DFT results

Cd4Pt2InAl (P-6m2); HSE06; volume per atom: 19 A^3/atom